We ran SevenNet-0 (machine-learned potential) on a neutral Sr-site vacancy (V_Sr) in intermetallic Sr2RuGa3 (P63/mmc) (36 atoms per supercell, pure elements as reference) and found that its defect formation energy is 0.9 eV.
We ran DFT-PBEsol on the (110) surface of K2PuCl6 (C2/m) (11.7 Å film) and found that its average nearest-neighbor distance is 2.692 Å, its film thickness t from the outermost nuclear positions is 8.537 Å and its smallest interatomic separation is 2.560 Å.
When the (110) surface of intermetallic YScAgCu (P4mm) (9.5 Å thick film) is calculated with DFT-HSE06, the work function Φ is 3.3 eV.
We ran DFT-PBEsol on the (10-10) surface of LiGaPb2O6 (P-31m) (18.7 Å film) and found that its electron affinity is 6.3 eV.
We ran DFT (LDA) on the (11-20) surface of intermetallic NbAuAl (P-6m2) (10.9 Å thick film) (remark: doubtful: it includes the strain energy of another functional's geometry) and found that its surface energy is 2.1 J/m².
We ran r2SCAN+SOC on a neutral Pt-site vacancy (V_Pt) (site 3 of 3) in intermetallic Ti2RuPt5 (Pbam) (32 atoms per supercell, pure elements as reference) (remark: doubtful: it includes the strain energy of another functional's geometry) and found that its defect formation energy is 2.4 eV.
When K2OsO2Cl4 (I4/mmm) is calculated with HISS (remark: doubtful: the cells may differ in a second way, such as a distortion that only some of them made, so their differences needn't come from the stated change), the theoretical VBM–CBM gap is 4.3 eV.
When the (11-20) surface of Cd2Zn3STe4 (R3m) (6.5 Å thick film) is calculated with DFT-HSE06, the average nearest-neighbor distance is 2.561 Å, the film thickness t from the outermost nuclear positions is 5.072 Å and the smallest interatomic separation is 2.278 Å.
When Ga substituting for Nb (Ga_Nb) in 2H-niobium disulphide (P63/mmc) (1/8 substitution) is calculated with r2SCAN+D3(BJ) (remark: doubtful: the cells may differ in a second way, such as a distortion that only some of them made, so their differences needn't come from the stated change), the average DOS within approximately ±0.4 eV of the Fermi level is 0.529 states/eV per atom.
When Cd substituting for Cu (Cd_Cu) in intermetallic Hf6PdCu (C2/m) (1/4 substitution) is calculated with BEEF-vdW, the average DOS within approximately ±0.4 eV of the Fermi level is 0.882 states/eV per atom.
We ran r2SCAN+D3(BJ) on La substituting for Ba (La_Ba) (10-fold site) in barium vanadium oxide Ba3VO5 (I4/mcm) (1/12 substitution) and found that its net spin magnetization integrated over the cell is 5 Bohr magnetons and its maximum site-projected spin moment is 0.956 Bohr magnetons.
We ran DFT (LDA) on a sheet of SnInSbTe4 (R3m) (1 layer) (remark: doubtful) and found that its E_vac − E_VBM is 5.4 eV.
We ran DFT-PBEsol on CdGa2SiAs4 (I-42m) and found that its hole effective mass (harmonic mean over directions) is 0.067 m0, its shear modulus (VRH average) is 37.65 GPa, its Young's modulus (Voigt–Reuss–Hill average) is 95.36 GPa, its elastic tensor component C11 is 104.1 GPa, its elastic tensor component C12 is 49.54 GPa and its elastic tensor component C13 is 51.61 GPa.
When the (110) surface of Ag4Sn (I4/m) (9.2 Å film) is calculated with DFT-HSE06, the work function Φ is 3.7 eV.
We ran DFT-r2SCAN on intermetallic Pd5Au2Cu (Pbam) and found that its a-axis lattice constant is 5.579 Å, its lattice constant b is 11.15 Å and its c-axis lattice parameter is 3.902 Å.
When Bi5SbS9 (Cm) is calculated with rev-vdW-DF2, the hole effective mass (harmonic mean over directions) is 0.464 m0.